Task: estimate the TASK result for an O vacancy near the interface of amorphous SiO2 on amorphous InGaZnO4 (1.3 Å into the amorphous InGaZnO4 from interface 1) (remark: one site in one model; a metastable level in HSE06; the same calculation in HSE06 missed its lab check).
Answer: thermodynamic transition level ε(+1/0) relative to the valence band maximum of amorphous InGaZnO4 1.47 eV

Q: What does HSE06 hybrid DFT give for an O vacancy with added 2 H near the interface of amorphous Al2O3 on amorphous InGaZnO4 (1.6 Å into the amorphous InGaZnO4 from interface 2) (remark: one site in one model; one charge is only metastable; the passivant doesn't stay bonded at the defect; this method missed its lab check)?
A: The thermodynamic transition level ε(+2/+1) relative to the valence band maximum of amorphous InGaZnO4 is 4.58 eV.